FePt2Cd (P4/mmm, no. 123) was studied in GGA-PBEsol (remark: without LO-TO splitting), where its highest optical phonon frequency at Γ equals 259 cm^-1.
1T-PtSe2 was studied in DFT-LDA (remark: without LO-TO splitting), where its highest optical phonon frequency at Γ equals 221 cm^-1.
Mg2AgAlSe4 (I-42m, no. 121) was studied in MACE-MPA-0+D3(BJ) (machine-learned potential) (remark: without LO-TO splitting), where its highest optical phonon frequency at Γ equals 348 cm^-1.
InGa2Al3N6 (P3m1) (-2.25% biaxial strain in the (0001) plane, other dimensions held) was studied in GGA-PBEsol (remark: without LO-TO splitting), where its highest optical phonon frequency at Γ equals 864 cm^-1.
Mg2SiSe4 (Fd-3m, no. 227) was studied in DFT-LDA (remark: without LO-TO splitting), where its highest optical phonon frequency at Γ equals 398 cm^-1.
Y2S2Te (I4/mmm, no. 139) was studied in GGA-PBEsol (remark: without LO-TO splitting), where its highest optical phonon frequency at Γ equals 339 cm^-1.
Hf3Pt2NiSi3 (Imm2) was studied in PET-OMat-S (machine-learned potential) (remark: without LO-TO splitting), where its highest optical phonon frequency at Γ equals 320 cm^-1.
Hf2Cr3Fe (R-3m, no. 166) was studied in MACE-MPA-0 (machine-learned potential) (remark: without LO-TO splitting), where its highest optical phonon frequency at Γ equals 323 cm^-1.
WPd2Au (R-3m, no. 166) was studied in HSE (remark: without LO-TO splitting), where its highest optical phonon frequency at Γ equals 199 cm^-1.
Within PET-MAD-S 1.6+D3(BJ) (machine-learned potential), YClAt2 (R3m, no. 160) (remark: without LO-TO splitting) is found to have a highest optical phonon frequency at Γ of 266 cm^-1.
Within r²SCAN, SrGaSiH (P3m1) (-1.2% biaxial strain in the (10-10) plane) (remark: without LO-TO splitting) is found to have a highest optical phonon frequency at Γ of 1189 cm^-1.
Within PET-MAD-S 1.6 (machine-learned potential), ZnAl2SnN4 (Pm) (remark: without LO-TO splitting) is found to have a highest optical phonon frequency at Γ of 751 cm^-1.